Simulation summary

formula & case & functional & remark & ΔE_B(Ga 1s, initial state) with respect to the pristine-film Ga average [eV] & change in the atom's initial-state Ga 1s binding energy on introducing the defect [eV] \\
\hline
amorphous Ga2O3 & Ga atom (bonded to 4 O; 3.23 Å from the defect) at an O vacancy holding two H (charge +2; as one H on metal and a hydroxyl; the missing O was bonded to 3 Ga; nearest metals Ga at 1.8 Å, Ga at 1.9 Å, Ga at 2.4 Å, Ga at 3.1 Å and Ga at 3.5 Å) & DFT-r2SCAN & not checked against measurements; a learned potential made the glass; without the cell's charged background, about 0.2 eV higher per unit of positive charge; with the core hole its sign may differ & 0.00 & 0.04 \\